Calculated properties

Crystal  Space group  System  Functional  Remark  Result
N vacancy close to the GaN(1-100)/SiO2 interface  -  4.4 Å into the GaN from interface 2, at a site bonded to 4 Ga, Fermi level at the VBM of GaN, against N2 molecules  HISS  one site in one model; not checked against measurements  defect formation energy in charge state +3 -0.32 eV; defect formation energy in charge state +2 0.38 eV; defect formation energy in charge state +1 1.09 eV; defect formation energy in charge state 0 4.53 eV; defect formation energy in charge state -1 8.15 eV
gas-phase dissociative ionization e⁻ + nacnac → CH3NC(CH3)CHC(CH3)N⁺ (rearranged) + CH3 + 2 e⁻  -  parent molecule: the neutral radical of the N,N'-dimethyl-2,4-pentanediiminato ligand  PBE0-D3(BJ)//ωB97X-D3(BJ)  not checked against measurements  0 K thermochemical threshold energy 8.37 eV
a-In–Ga–Zn–O with cation ratio In:Ga:Zn = 2:1:1  -  O atom (neighbours Ga at 2.03 Å (which has 5 O), In at 2.03 Å (4 O), In at 2.14 Å (5 O), In at 2.39 Å (7 O); 2.75 Å from the defect) at an O vacancy (charge +2; the missing O was bonded to 3 In and 1 Zn; nearest metals In at 2.4 Å, Zn at 2.5 Å, In at 2.6 Å, In at 2.6 Å and In at 3.4 Å), spectrum broadened by 1 eV, photon energies calibrated using the experimental ZnO peak  r²SCAN with a full core hole  such values missed their lab check; a learned potential made the glass  O K-edge onset energy (σ = 0.25 Mb) 531.26 eV; O K-edge XAS centroid (528–548 eV) 538.80 eV; O K-edge XAS peak position (1st of 3 peaks) 532.5 eV; O K-edge XAS peak position (peak 2 of 3) 535.2 eV; O K-edge absorption peak energy (3rd of 3 peaks) 540.4 eV
the reaction CH3C(O)O* → CH3CO* + O* on Rh(111)  -  -  optB88-vdW//rev-vdW-DF2  the same calculation in rev-vdW-DF2 missed its lab check  energy barrier for the surface reaction from the adsorbed initial state 1.13 eV
gaseous RuO  -  name: ruthenium monoxide  PBE0-D3(BJ)//ωB97X-D3(BJ)  -  ionisation energy (vertical) 8.65 eV
polar orthorhombic (Pca21) HfO2  -  (011) film at +2% biaxial strain, uniform polarization reversal through the tetragonal structure  r²SCAN+rVV10  the tetragonal structure is distorted  transition-state cell volume normalized per cation site 34.02 Å^3; calculated band gap Eg (at the transition state) 5.11 eV
wurtzite-phase Al0.75Sc0.25N in which 2.08% vacancies on the cation sublattice are compensated by 2.08% vacancies on the nitrogen sublattice  -  zero stress, one Al35Sc12N47 special quasirandom structure (SQS)  r²SCAN+rVV10  this method missed its lab check  optical dielectric constant normal to the c-axis 4.83; optical dielectric constant along the c-axis 5.11
amorphous In-Zn oxide (In:Zn = 1:2)  -  In atom (neighbours O at 2.09, 2.09, 2.10, 2.15 and 2.33 Å; nearest metal Zn at 3.11 Å; 4.37 Å from the defect) at an O vacancy (charge +1; the missing O was bonded to 4 In; nearest metals In at 1.9 Å, In at 2.0 Å, In at 2.5 Å, Zn at 2.9 Å and In at 3.0 Å)  HSE06 on r²SCAN geometries  a learned potential made the glass; it may ionize in a larger cell; this form is never the stable one in HSE06  local s spin magnetization inside the PAW sphere 0.001 electrons; p-projected spin density integrated over the atomic PAW sphere 0.000 electrons; net spin of d character in the atom's projector augmented-wave sphere 0.000 electrons
TiO2(101) (anatase, clean surface)  -  ordered monolayer of the amine C18H39N (R-NH2 → RNH2*, R = octadecyl), 5.17 × 10¹⁴ molecules/cm², 2 per cell  optB88-vdW on rev-vdW-DF2 geometries  not checked against measurements  per-molecule reaction energy ΔEr (from the uncoated surface and gaseous reactant, ΔEr < 0 favorable) -3.24 eV
sapphire (aluminum(III) oxide)  -  Pd-on-Al substitution (Pd_{Al}), total magnetic moment 1 μB for q = 0 and 2 μB for q = -1  DD-r²SCAN  such values missed their lab check  E(q = 0, Req of q = -1) − E(q = 0, Req of q = 0) 1.47 eV; dimensionless Huang–Rhys coupling constant S for the defect relaxing in charge state 0 from its charge -1 geometry 22; ħΩ (charge 0, 0/-1 configuration coordinate) 60 meV; E(q = -1, Req of q = 0) − E(q = -1, Req of q = -1) 1.61 eV; dimensionless Huang–Rhys coupling constant S for the defect relaxing in charge state -1 from its charge 0 geometry 25; ħΩ (charge -1, 0/-1 configuration coordinate) 57 meV
bare RuAl(110) surface  -  surface Ru atom (bonded to 6 Al and 4 Ru, and to Si and I of the adsorbate; 0.3 Å above the adsorbate-free surface's top heavy atom) beside reacted SiI4 (split into ISi (on Ru) and 3 × I (on Ru)), adsorption density 1.00 nm⁻²  RPBE ΔSCF on r²SCAN+rVV10 geometries  its lab check passed, but had no case like this; its calibration, in a metal, may not carry over; other products may be lower  Ru 3d5/2 XPS peak position on a Fermi-referenced binding-energy scale calibrated with one measured line 279.10 eV
thermal ALD of Ru on Ru(10-11) from Ru(tmm)(CO)3, then CH3OH  -  doses: 10 Pa for 2 s then 100 Pa for 10 s, with 5 s purges, tmm: trimethylenemethane  a mean-field microkinetic model on optB88-vdW//rev-vdW-DF2 (worse than guessing on published processes)  this model missed its lab check; the model has no sink for the precursor's carbon, so any that stays limits growth; no growth of Ru, with solid C favoured; that may be false, as this functional puts deposition too far uphill  net per-cycle Ru growth at 100 °C 0.00 atoms/nm²; net per-cycle Ru growth at 200 °C 0.00 atoms/nm²; net per-cycle Ru growth at 300 °C 0.00 atoms/nm²; net per-cycle Ru growth at 400 °C 0.00 atoms/nm²
dissociative (e,2e) ionization of gas-phase P(OH)2 to OH⁺ and neutral P(OH)  -  -  ωB97M-V//ωB97X-D3(BJ)  not checked against measurements  0 K thermochemical threshold energy 17.11 eV
Y-doped polar orthorhombic HfO2 (Pca2₁) with Y on 18.8% of cation sites and charge-compensating vacancies on 4.69% of O sites  -  zero external stress, one Hf26Y6O61 SQS supercell, one domain, index 1 for the long axis and 3 for the polar axis, pointing along P relative to fluorite  r²SCAN+rVV10  the polar phase is strongly distorted  frozen-ion piezoelectric stress coefficient e33 0.36 C/m2; internal-strain part of the piezoelectric stress constant e33 -0.50 C/m2; clamped-ion elastic constant C33 440 GPa
B-O bond breaking by OH⁻(aq) in B2O3 modeled as a B(OH)2-OB(OH)2 cluster  -  microsolvated by 3 extra waters, 1 mol/L etchant, associative route  ωB97M-V/SMD//B3LYP-D4  this method missed its lab check  ΔG‡ at 25 °C (maximum rise in G from the reactants or any prior minimum) 43.5 kJ mol⁻¹; log10(k_Eyring/s⁻¹) per bond at 25 °C with 1 mol/L etchant 5.2
amorphous WO3 with 4.1 OH per nm² (a model of tungsten's native oxide), carrying the product of O-H* + Ru(EtCp)2 → O-Ru(EtCp)* + EtCpH  -  H2 adsorbed, surface cell area 1.46 nm²  rev-vdW-DF2//r²SCAN+rVV10  not checked against measurements; one patch of a glass that a learned potential made  E_ads of the molecule (negative = bound) -0.34 eV
gas-phase dissociative ionization e⁻ + HNEtMe → CH3NHCHCH3⁺ + H + 2 e⁻  -  parent molecule: ethylmethylamine  ωB97M-V//ωB97X-D3(BJ)  -  0 K thermochemical threshold energy 9.10 eV
gaseous Ru(OAc)2  -  name: bis(acetato)ruthenium  B2GP-PLYP-D3(BJ)//ωB97X-D3(BJ)  the singlet is spin-contaminated, so the true gap is probably about twice this  singlet–triplet electronic energy gap (ES − ET) 0.41 eV
interstitial B at the Σ5 (310)[001] symmetric tilt grain boundary in θ-CuAl2  -  one solute atom per 0.91 nm²  RPBE  not checked against measurements  free-surface minus interface segregation energy per solute atom (Rice-Wang, negative = embrittling), with the solute at its as-cleaved surface site -0.14 eV
gas-phase dissociative ionization e⁻ + SiMe3(CH2Ph) → SiMe2(CH2Ph)⁺ (rearranged) + CH3 + 2 e⁻  -  -  PBE0-D3(BJ)//ωB97X-D3(BJ)  not checked against measurements  0 K thermochemical threshold energy 9.59 eV
IGZO  R3m, no. 160  Ta-on-In substitution (Ta_{In}), modeled as ordered, 1 x 10^20 defects per cm^3 of charge +2, ignoring phonon scattering by free carriers, mean over all directions  r²SCAN + T-matrix and Boltzmann transport  this method missed its lab check on dopants that give free carriers; the defect's scattering is probably a little low; the real, disordered material conducts heat much less well; probably a little high, from the phonon mesh  relative reduction in κph (300 K) 19 %; added lattice thermal resistivity Δ(1/κL) at 300 K 9.3 m K/kW
the gas-phase dissociation Sb(vinyl)2 → Sb(vinyl) + C2H3  -  -  ωB97M-V//ωB97X-D3(BJ)  not checked against measurements  D_0 2.72 eV
InMe3 adsorbed on Si(100)-(2×1), with one F on each dimer atom  -  molecularly adsorbed at 0.85 per nm²  HSE06-D3//r²SCAN+rVV10  not checked against measurements; at best metastable, as a reacted form is lower in r2SCAN+rVV10  Ead (negative values indicate attraction to the surface) -0.47 eV
WOF3  P212121  -  r²SCAN+rVV10//rev-vdW-DF2  not checked against measurements; open d shells are described poorly without a U  enthalpy of formation at 298 K, harmonic phonons, from solid W with O2 gas at 1 bar and F2 gas at 1 bar -2.645 eV/atom
reaction cyclo[CCHCHCHCH]* → cyclo[CCCHCHCH]* + H* on Si-terminated ZrSi2(021) (axes c < a < b)  -  -  rev-vdW-DF2  not checked against measurements  surface reaction energy ΔE, each adsorbate in its own cell -0.29 eV
P42/nmc tetragonal ZrO2, Gd on 6.25% of cation sites, compensating O vacancies on 1.56% of O sites  -  epitaxially strained to the (111) plane of the polar phase at +1% biaxial strain, in its own lowest-energy orientation, single Zr30Gd2O63 SQS  DFT (LDA)  the same calculation in r2SCAN+rVV10 missed its lab check  direction-averaged clamped-strain static permittivity 38.9; static ε^S33 in the film frame, fourfold axis at ~55° to the film normal 30.7; lowest eigenvalue of the clamped static dielectric tensor 22.2; intermediate principal static dielectric constant at constant strain 39.4; largest eigenvalue of the static dielectric tensor at fixed strain 55.2
aluminium nitride  -  complex formed by a Ge-on-Al substitution and the N vacancy (Ge_{Al}–V_{N}), q = 0  DFT-r2SCAN  the vacancy's electrons may be shared out unevenly  mean QTAIM charge q(Al) of 2 atoms 2.3 Å from the centre of the defect 1.90 e; Q_Al (Bader, single atom at r = 2.4 Å from the defect centre) 1.85 e; mean QTAIM charge q(N) of 3 atoms 2.5 Å from the centre of the defect -2.18 e; mean QTAIM charge q(N) of 6 atoms 3.2 Å from the centre of the defect -2.40 e; mean QTAIM charge q(Al) of 2 atoms 3.2 Å from the centre of the defect 2.41 e; Q_Al (Bader, single atom at r = 4.0 Å from the defect centre) 2.41 e
a-SiO2 slab with 4.1 surface OH per nm²  -  reaction O-H* + RuO4 → O-RuO3(OH)* at a full inhibitor layer of butyl(dimethylamino)dimethylsilane (bound by SiMe2(nBu)(NMe2) + H* → SiC6H15* + C2H7N; 2.1 per nm²), less one molecule per cell,, 1.45 nm² slab cell, gas phase at 10 Pa  transition-state theory on r²SCAN+rVV10  not checked against measurements; one patch of a glass that a learned potential made; the slab has a lower form; with estimated vibrations  log10 of the prefactor of the reaction from the adsorbed state in s⁻¹ at 250 °C 11.2; log10 of the surface reaction rate constant relative to the adsorbed state, k in s⁻¹, T = 250 °C -1.7
bare Ru(0001) versus amorphous HfO2 with 6.7 OH per nm²  -  initial uptake of (ethylcyclopentadienyl)(pyrrolyl)ruthenium with no inhibitor, precursor at 10 Pa  transition-state theory on rev-vdW-DF2//r²SCAN+rVV10 (no better than guessing on published processes)  this method missed its lab check on sticking probabilities; first steps on ideal surfaces, not a film's selectivity; one patch of a glass that a learned potential made; this approach missed its lab check on selectivity; uptake on HfO2 may be too high; uptake on Ru(0001) may be too high  log10 of the Ru(0001)/HfO2 uptake rate ratio at 250 °C 7.1; log10 of the Ru(0001)/HfO2 uptake rate ratio at 350 °C 6.7
periodic stack of TiO2 and ZrO2 (101) layers sharing one rutile lattice  -  2/1 cation-layer stacking, stress-free P21/c structure, axes of ideal rutile, monodomain, clamped-cell response at 0 K  DFT-PBEsol  the same calculation in r2SCAN+rVV10 missed its lab check; the rutile cell can't hold a distortion that may lower it; undoped rutile TiO2 comes out much too soft  lowest principal value of the static dielectric constant κ 71.7; intermediate principal component of the diagonalized static dielectric tensor 119; largest principal static dielectric constant 172
GaAl7N8  Cm, no. 8  Bi-on-Ga substitution (Bi_{Ga}), chemically ordered alloy  DFT-r2SCAN  -  nearest-neighbour Bi–N distance, charge state +2 2.09 Å; displacement of Bi from the lattice site in charge state +2 0.02 Å; nearest-neighbour Bi–N distance, charge state +1 2.18 Å; displacement of Bi from the lattice site in charge state +1 0.02 Å; nearest-neighbour Bi–N distance, charge state 0 2.23 Å; displacement of Bi from the lattice site in charge state 0 0.08 Å
a-In–Ga–Zn–O with cation ratio In:Ga:Zn = 4:1:1  -  12 Zn atoms, defect-free quenched configuration #4  HSE06 on r²SCAN geometries  such values missed their lab check; a learned potential made the glass  all-site mean magnitude of C_Q (eQV_zz/h) for ⁶⁷Zn 22.4 MHz; ⟨abs(C_Q)⟩ of ⁶⁷Zn over the 6 sites with 4 Zn–O bonds each 24.4 MHz; ⟨abs(C_Q)⟩ of ⁶⁷Zn over the 6 sites with 5 Zn–O bonds each 20.4 MHz